Computed values

* ZnSe(110) deposited on Cu2HgGeS4(001), coincidence cell 2: r2SCAN+rVV10 work of interfacial separation 0.352 J/m², closest atomic contact across the interface 2.53 Å, interface dipole (ID) 0.178 eV